{"formula": "pristine anatase TiO2(101)", "case": "O atom (bonded to C, and to Ti of the surface) of intact adsorbed CF3COOH, surface coverage 0.86 nm⁻²", "xc": "PBEsol ΔSCF on r²SCAN+rVV10 geometries", "remark": "not checked against measurements", "O 1s XPS chemical shift referenced to the O atom bonded to C in the free CF3COOH molecule [eV]": -1.28}
{"formula": "clean diamond C(100)(2×1), symmetric-dimer reconstruction", "case": "O atom (bonded to C, and to C of the surface) of intact adsorbed acetic acid, surface coverage 0.99 nm⁻²", "xc": "r²SCAN ΔSCF on r²SCAN+rVV10 geometries", "remark": "not checked against measurements; a lower magnetic state wasn't used; at best metastable, as a reacted form is lower", "O 1s XPS chemical shift referenced to the O atom bonded to C in the free AcOH molecule [eV]": -0.98, "initial-state component of the O 1s binding energy shift with respect to O bound to C in gaseous AcOH [eV]": 1.30, "final-state component ΔE_final of the O 1s shift from O bonded to C in AcOH gas [eV]": -2.28}